Within r2SCAN meta-GGA, Ba-site Rb in K2NiF4-type Ba2SnO4 (1-in-10 replacement) is found to have a substitutional energy of 4.69 eV.

the (110) Y2RuNi surface (P4/mmm) (film thickness 4.7 Å) was studied in DFT (PBEsol), where its γ_surf equals 1.35 J/m^2.

Al substituting for Ti in 1T-TiTe2 (P-3m1) (1 in 9) was studied in r2SCAN+SOC (remark: doubtful: it includes the strain energy of another functional's geometry), where its substitutional energy equals 1.67 eV.

Within r2SCAN meta-GGA, C substituting for N (site 3 of 3) in Mg2AlTaN4 (Pmn21) (1 in 16) is found to have a cell parameter a of 6.621 Å, a lattice constant b of 5.857 Å, a cell parameter along the c axis of 5.144 Å, an average distance from the dopant site to its 4 nearest neighbors of 2.110 Å and a change in cell volume per atom of 1.107 %.

CaPdAuAg (I-4m2) was studied in DFT (PBEsol), where its electronic DOS in a window of about ±0.2 eV centered on the Fermi energy equals 0.258 states/eV per atom, its avg. Fermi velocity vF equals 8.624 10⁵ m/s, its Hill-averaged shear modulus GH equals 38.10 GPa, its Young's modulus (Voigt–Reuss–Hill average) equals 101.4 GPa, its elastic stiffness c11 equals 128.3 GPa and its elastic stiffness c12 equals 80.89 GPa.

Within DFT-LDA, the (101) ZrBi surface (P4/nmm) (film thickness 13.4 Å) is found to have an electronic DOS in a window of about ±0.2 eV centered on the Fermi energy of 0.699 states/eV per atom.

Within r2SCAN meta-GGA, the (10-11) LaYO3 surface (R-3) (film thickness 9.8 Å) is found to have a γ_surf of 1.35 J/m^2.

Within r2SCAN meta-GGA, the (110) Nb4Ru5Ni surface (C2/m) (film thickness 8.0 Å) is found to have a WF of 4.12 eV.

AuAlS2 (C2/m) was studied in r2SCAN meta-GGA, where its average volume per atom equals 19.4 A^3/atom.

Within GW (G0W0@HSE06), La3SO3 (R-3) is found to have a computed E_gap of 1.51 eV.

Within r2SCAN+rVV10, Al-site Fe in In2AlAs3 (P2_1) (1-in-4 replacement) is found to have a total magnetization of the cell of 5 μB and a max. atomic spin moment ms of 3.636 μB.

A neutral N interstitial defect in Mn2Co3Ni3 (P4mm) (supercell size: 32 atoms) was studied in HSE06 hybrid DFT, where its total magnetization of the cell equals 60.65 μB and its max. atomic spin moment ms equals 3.863 μB.

A neutral Cr monovacancy in HfMoCr4 (F-43m) (supercell size: 24 atoms) was studied in r2SCAN meta-GGA, where its electronic DOS in a window of about ±0.4 eV centered on the Fermi energy equals 0.862 states/eV per atom.

Within DFT-LDA, the (110) surface of RuIrO4 (I41md) (8.9 Å film) is found to have a WF of 5.95 eV.

Within r2SCAN meta-GGA, Ag-site Cu in SrAg2Si2 (I4/mmm) (x_Cu = 25%) is found to have a cell parameter a of 4.344 Å, a cell parameter along the c axis of 10.32 Å, an average distance from the dopant site to its 4 nearest neighbors of 2.501 Å and a change in cell volume per atom of -3.554 %.

the (110) Pb7S3Se4 surface (C2/m) (film thickness 8.3 Å) was studied in TM, where its conduction band minimum below the vacuum level equals 3.65 eV.

La2Ni2Ga (C2/c) was studied in r2SCAN+rVV10, where its formation enthalpy equals -0.47 eV atom⁻¹.

Within r2SCAN meta-GGA, the (100) ordered HgS0.4Te0.6 surface (I-4m2) (film thickness 6.7 Å) (remark: doubtful: the cell's symmetry or starting geometry may have kept it from a lower structure) is found to have a mean nearest-neighbor separation of 2.645 Å, a slab thickness d between the centres of the outermost atoms of 5.113 Å and a shortest nearest-neighbor distance of 2.518 Å.

A (110) slab of MnPtCuAl (thickness ~11 Å, Cd replacing the outermost Al atoms) was studied in HISS, where its magnetic moment equals 1.13 μB/atom.

TiWO3 (C2/m) was studied in DFT-LDA (remark: doubtful: it includes the strain energy of another functional's geometry), where its formation enthalpy equals -2.63 eV atom⁻¹.

Within HSE06 hybrid DFT, the (110) Ti6C3N2 surface (C2/m) (film thickness 8.7 Å) (remark: doubtful: it includes the strain energy of another functional's geometry) is found to have a γ_surf of 2.96 J/m^2.

Within DFT (PBEsol), Ta-site Pd in wolframite InTaO4 (P2/c) (1-in-4 replacement) is found to have a substitutional energy of 10.40 eV.

the (10-10) NbMo2 surface (P-3m1) (film thickness 11.6 Å) was studied in DFT-LDA (remark: doubtful: it includes the strain energy of another functional's geometry), where its γ_surf equals 3.38 J/m^2.

Neutral S on the Se site (next to 4 Cd) in Cd2Zn6S5Se3 (P3m1) (48-atom supercell, referenced to the pure elements) was studied in DFT-LDA (remark: doubtful: it includes the strain energy of another functional's geometry), where its defect formation energy equals -0.60 eV.